First-principles data

compound, space group, case, theory, remark, result
hcp Co, "P6_3/mmc, hexagonal", "migration of the Nb_Co–Va_Co pair, path: the lowest for long-range travel", RPBE, a rival form or path lies close; this method missed its lab check, "E_m(ΔV/V_0 = -1.5%, hydrostatic strain) 1.077 eV; E_m(ΔV/V_0 = +1.5%, hydrostatic strain) 0.975 eV; migration energy at -2% biaxial strain in the (001) plane 1.074 eV; migration energy at +2% biaxial strain in the (001) plane 0.960 eV; E_m under [100] uniaxial stress at -1% strain (most favourable orientation) 0.995 eV; E_m under [100] uniaxial stress at +1% strain (most favourable orientation) 0.987 eV"
zinc-blende GeSi, -, "Sn_i migration, an ordered alloy, path: the lowest for long-range travel, charge 0", DFT (r2SCAN), a rival form or path lies close; not checked against measurements, "E_m(ΔV/V_0 = -1.5%, hydrostatic strain) 1.173 eV; E_m(ΔV/V_0 = +1.5%, hydrostatic strain) 1.176 eV; minimum hopping barrier among orientations at ε_biaxial = -2% in the (001) plane 1.116 eV; minimum hopping barrier among orientations at ε_biaxial = +2% in the (001) plane 1.109 eV; E_m under [110] uniaxial stress at -1% strain (most favourable orientation) 1.132 eV; E_m under [110] uniaxial stress at +1% strain (most favourable orientation) 1.126 eV"
θ-NTa, "P-6m2, hexagonal", "migration of the In_Ta–Va_Ta pair, path: the lowest for long-range travel within one plane", DFT (PBEsol), a rival form or path lies close; not checked against measurements, "E_m(ΔV/V_0 = -1.5%, hydrostatic strain) 3.837 eV; E_m(ΔV/V_0 = +1.5%, hydrostatic strain) 3.727 eV; migration energy at -2% biaxial strain in the (001) plane 3.935 eV; migration energy at +2% biaxial strain in the (001) plane 3.587 eV; E_m under [100] uniaxial stress at -1% strain (most favourable orientation) 3.698 eV; E_m under [100] uniaxial stress at +1% strain (most favourable orientation) 3.708 eV"
low quartz (O2Si), -, "Ga_i migration, path: the lowest for long-range travel along one line, charge +3", DFT (r2SCAN), a rival form or path lies close; not checked against measurements, "E_m(ΔV/V_0 = -1.5%, hydrostatic strain) 0.183 eV; E_m(ΔV/V_0 = +1.5%, hydrostatic strain) 0.209 eV; migration energy at -2% biaxial strain in the (001) plane 0.229 eV; migration energy at +2% biaxial strain in the (001) plane 0.171 eV; E_m under [100] uniaxial stress at -1% strain (most favourable orientation) 0.173 eV; E_m under [100] uniaxial stress at +1% strain (most favourable orientation) 0.181 eV"